Computed values

LaHfTiIr2 (No. 119) / r2SCAN meta-GGA / color coordinate L*: 75 / CIE 1976 a* coordinate: 3 / CIELAB b*: 6 / chroma C*: 6
Ba2Ca3Au2 (C2/m) / r2SCAN meta-GGA / C11: 23.4 GPa / C12: 18.5 GPa / C13: 14.9 GPa / C22: 36.0 GPa / C23: 16.6 GPa / C33: 30.6 GPa
ZrV6Sn4 (R-3m) / r2SCAN meta-GGA / principal component of the electric field gradient at the zirconium site: -5.01 ×10²¹ V/m² / EFG asymmetry parameter η at the Zr site: 0.03 / size of the Zr NMR quadrupolar coupling C_Q: 21.3 MHz / position of the highest-frequency peak in the zirconium NQR spectrum: 6.39 MHz / principal component of the electric field gradient at the vanadium site: -5.37 ×10²¹ V/m² / EFG asymmetry parameter η at the V site: 0.29
Ca2Pd4Sb3 (No. 64), 121Sb nuclear gamma resonance (NGR) spectrum / r2SCAN meta-GGA / mean isomer shift δ with respect to InSb: 0.47 mm/s
C9H10ClCuNO3P (P-1) / r²SCAN+rVV10 / conduction-band effective mass: 4.00 mₑ
MoCoNi2 (I-4m2) / r2SCAN meta-GGA / plasma energy ħω_p: 3.90 eV / RMS Fermi velocity: 3.24 ×10⁵ m/s / bulk resistivity × electron mean free path: 11.5 ×10⁻¹⁶ Ω m² / minimum plasma frequency: 2.75 eV / largest principal plasma frequency: 4.36 eV / ρλ along the most favorable axis: 9.55 ×10⁻¹⁶ Ω m²
Mn2(PO4)Cl (No. 33) / r²SCAN+U / formation energy per atom: -2.30 eV/atom
InGaBi (P21/m) / r²SCAN+rVV10 / reflectance at 450 nm: 81 % / reflectance at 550 nm: 78 % / reflectance at 633 nm: 77 % / reflectance at 650 nm: 76 %
MnNbO3 (No. 2) / HSE06 hybrid DFT / theoretical E_gap: 1.67 eV
Sc3Cu4Ga2 (No. 164) / r2SCAN meta-GGA / number of electrons in occupied 4p states per Ga atom: 3.0 / normalized first moment of the occupied Ga 4p projected density of states about E_F: -2.87 eV
trigonal V6C5 / r2SCAN meta-GGA / plasma energy ħω_p: 2.14 eV / RMS Fermi velocity: 1.80 ×10⁵ m/s / bulk resistivity × electron mean free path: 21.7 ×10⁻¹⁶ Ω m² / minimum plasma frequency: 1.69 eV / largest principal plasma frequency: 2.33 eV / ρλ along the most favorable axis: 18.8 ×10⁻¹⁶ Ω m²
LaGaTiO5 (C2/c) / r²SCAN shifted to the HSE06 gap / real part of the refractive index at 589 nm with the electric field 9° off the a axis: 2.10 / b-axis refractive index at 589 nm: 2.10 / RI at 589 nm (close to the ab-plane normal): 2.16